According to r2SCAN, an In atom (neighbours O at 2.06, 2.12, 2.15, 2.20 and 2.31 Å; nearest metal In at 3.27 Å; 4.99 Å from the defect) at an O vacancy (charge +1; the missing O was bonded to 1 In and 3 Zn; nearest metals Zn at 1.9 Å, Zn at 2.0 Å, In at 2.2 Å, Zn at 2.4 Å and Ga at 3.4 Å) in amorphous InGaZnO4 (remark: not checked against measurements; a learned potential made the glass; it may ionize in a larger cell; this method's Ga and In couplings were 30 to 70% too small in two measured radicals; the isotropic part lacks core polarization; this form is never the stable one in HSE06) has an isotropic hyperfine parameter a for In-115 of 253 MHz, a weakest principal hyperfine coupling to the indium-115 nucleus of 251 MHz, a ¹¹⁵In hyperfine interaction along the principal axis of second-strongest coupling of 251 MHz and a principal hyperfine parameter A_ii of ¹¹⁵In (largest in magnitude) of 257 MHz.